Computed values

Compound; Space group; System; Theory; Remark; Result; measured
InGaAlBiSb2(11-22) slab; P3m1, no. 156; -; r²SCAN; -; surface energy 0.5 J/m2; -
Na2BaS2; P-3m1; -; HSE06; -; formation energy -1.6 eV/atom; -
chalcopyrite CuAlS2; -; -; HSE06; -; "theoretical least direct gap 3.15 eV; density 3.44 g/cm³; energy above competing phases -89 meV/atom"; band gap = 3.49 eV (chalcopyrite, direct), density = 3.47 g/cm³ (chalcopyrite)
AcNb2O6; P4/mmm, no. 123; -; r²SCAN; the magnetic order is undecided; net magnetic moment 0.1 μB/atom; -
LiTaRhIn; F-43m, no. 216; carriers: holes; PBEsol, with the gap widened to HSE06's; -; "electronic permittivity with the gap widened to HSE06's 19.0; static permittivity with the gap widened to HSE06's 31.9"; -
Be5Si3; Cmcm; wavelength: 633, thickness: 10; r²SCAN; -; "yellowness b* -4; chroma C* 4; share of sunlight that a flat surface absorbs 51 %; transmittance of daylight through a film 10 nm thick 27 %; width of the hyperbolic range of photon energy 0.00 eV; contrast of the reflectance between polarisations at 633 nm 8 points"; -
Si2TeS3; P222_1, no. 17; -; r²SCAN+rVV10; -; "density 3.16 g/cm³; energy above competing phases 35 meV/atom; cohesive energy 4.11 eV/atom"; -
PbLa2S4(100) slab; I-42d, no. 122; -; r²SCAN; may be polar; surface energy 0.7 J/m2; -